First-principles data

Task: estimate the DFT-r2SCAN result for an ordered alloy with zirconium at a site fraction x = 1/8 on the titanium sublattice of TiN (Fm-3m, no. 225) (neutral Ti7ZrN8 cell of symmetry Fm-3m, in tension along [100], other stresses relaxed).
Answer: d(Ti–N) of the most stretched bond at tensile strain ε = 12.5% 2.401 angstrom, d(Ti–N) of the most stretched bond at tensile strain ε = 15% 2.469 angstrom, d(Ti–N) of the most stretched bond at tensile strain ε = 17.5% 2.536 angstrom and d(Ti–N) of the most stretched bond at tensile strain ε = 20% 2.607 angstrom